Calculated properties

iPrOH adsorbed on Si(111), with one Cl on each top Si atom, coverage 0.87 per nm², intact by r²SCAN+rVV10 => closest nonbonded contact between adsorbate O and surface Cl 3.17 Å